| compound | symmetry | case | theory | remark | formation enthalpy [eV/atom] |
|---|---|---|---|---|---|
| LaYCd<sub>6</sub> | P4/mmm | superlattice with 3/3 periodicity | PET-OMAD-S (machine-learned potential) | - | -0.28 |
| D03 Fe3Ga | Fm-3m | - | RPA@PBEsol | doubtful: it includes the strain energy of another functional's geometry | -0.11 |